* BaCaSiO4 in P2_1/m: r2SCAN incompressibility 68 GPa
* K7(P6O18)(NO3)·H2O in P1: r2SCAN mean Bader charge on potassium atoms 0.89 e, mean Bader charge on phosphorus atoms 3.84 e, mean Bader charge on nitrogen atoms 0.89 e, mean Bader charge on hydrogen atoms 0.62 e, mean Bader charge on oxygen atoms -1.43 e